Computed values

O4WZn2(001) slab (space group C2/c, #15), 6.5 Å thick film by r2SCAN meta-GGA (remark: doubtful: the cells may differ in a second way, such as a distortion that only some of them made, so their differences needn't come from the stated change) => electron affinity (EA) 3.42 eV
Mo2S3Te, two-dimensional structure by HISS (remark: doubtful) => electron affinity (EA) 4.76 eV
BiMgRb(100) slab (space group P4/nmm, #129), 9.9 Å thick film by DFT-LDA => electron affinity (EA) 3.10 eV
CdCN2 (space group R-3m), (10-10) surface, 5.1 Å film by HISS => electron affinity (EA) 4.56 eV
S2SeZn3(10-10) slab (space group P31m, #157), 11.5 Å thick film by r2SCAN+SOC => electron affinity (EA) 3.49 eV
Hg3SSe2(010) slab (space group Cc, #9), 12.8 Å thick film by r2SCAN meta-GGA => electron affinity (EA) 5.01 eV
SSb2SeTe, neutral vacancy on the S sublattice (site 1 of 2) in a sheet, cell size N_atoms = 20 by r2SCAN meta-GGA => electron affinity (EA) 4.28 eV
CdCl2F2Rb2, film with its surfaces parallel to the (100) planes, approximately 9 Å thick, indexed in the ordered unit cell, with Hg on the outermost Cd sites by GGA-PBEsol => electron affinity (EA) 2.69 eV
ClI2Li3(100) slab (space group Imm2, #44), 8.6 Å thick film by r2SCAN meta-GGA => electron affinity (EA) 1.63 eV
N2OTaY(010) slab (space group Pmc21, #26), 10.9 Å thick film by vdW-DF-C09 => electron affinity (EA) 3.03 eV
CaO(0001) slab (space group P63/mmc, #194), 9.5 Å thick film by r2SCAN-L => electron affinity (EA) 1.15 eV; vs measured: CaO (Fm-3m): electron affinity 1 eV
LuPO4 (space group I41/a), (001) surface, 8.2 Å film by HLE16 => electron affinity (EA) 2.82 eV
F6Pb2Sr(100) slab (space group Immm, #71), 8.3 Å thick film by r2SCAN meta-GGA => electron affinity (EA) 1.33 eV
Cd3HgS3Se(010) slab (space group Cm, #8), 4.2 Å thick film by r2SCAN+D4 => electron affinity (EA) 3.77 eV
BaCaGe(100) slab (space group Pnma, #62), 4.2 Å thick film by SOGGA => electron affinity (EA) 2.11 eV
Al4As2GaP3(010) slab (space group Cm, #8), 3.9 Å thick film by GGA-PBEsol => electron affinity (EA) 3.79 eV
Cs2GeF2Cl4 (space group I4/mmm), (100) surface, 14.0 Å film by DFT-LDA => electron affinity (EA) 3.77 eV
I6Mn2Pb (space group C2/m, #12), two-dimensional structure, number of layers: 1 by DFT-LDA => electron affinity (EA) 4.04 eV
La2OSe2(110) slab (space group Cmc21, #36), 8.0 Å thick film by HISS => electron affinity (EA) 2.61 eV
Cd2HgTe3(100) slab (space group Pmn21, #31), 9.2 Å thick film by HSE06 hybrid DFT => electron affinity (EA) 3.82 eV
BGaN2(11-20) slab (space group P3m1, #156), 7.2 Å thick film by GGA-PBEsol => electron affinity (EA) 3.18 eV
AlAsGaSb(010) slab (space group Pmc21, #26), 14.4 Å thick film by BEEF-vdW => electron affinity (EA) 4.44 eV
BiO3Sr, film with its surfaces parallel to the (11-20) planes, approximately 12 Å thick, indexed in the ordered unit cell, with Se on the outermost O sites by MS-B86bl => electron affinity (EA) 5.07 eV
OSr2Te(110) slab (space group Cmcm, #63), 16.2 Å thick film by HSE06 hybrid DFT => electron affinity (EA) 2.32 eV